First-principles data

[r2SCAN+U+rVV10] K4Cu3Br10 (I4/mmm, #139): DOS(EF) = 0.30 per eV per atom
[r2SCAN] CaGa5 (Immm, #71): DOS(EF) = 0.29 per eV per atom
[r2SCAN] Ca2NiIn8 (P4/mmm): DOS(EF) = 0.41 per eV per atom
[r2SCAN] CeNi9Ge4 (I4/mcm): DOS(EF) = 0.87 per eV per atom
[r2SCAN] La3Pt2Si3 (Cmcm, #63): DOS(EF) = 0.37 per eV per atom
[r2SCAN] LaCuSi (P63/mmc): DOS(EF) = 0.29 per eV per atom
[r2SCAN+rVV10] Bi2CrSe4 (C2/m, #12): DOS(EF) = 0.15 per eV per atom
[r2SCAN] CoZn2Ga (Pmmn, #59): DOS(EF) = 0.42 per eV per atom
[r2SCAN] HfPd14Al (P4/mmm, #123): DOS(EF) = 0.84 per eV per atom
[r2SCAN] Ti2(PO4)3 (R-3c): DOS(EF) = 0.43 per eV per atom
[r2SCAN] CaHf4Pd5 (P4/mmm, #123): DOS(EF) = 0.78 per eV per atom
[r2SCAN] CaEuAu2In4 (Amm2, #38): DOS(EF) = 0.37 per eV per atom